Calculated properties

Mg2Zn2Sn3GeO12 in #146; PBE; E_form -1.80 eV atom⁻¹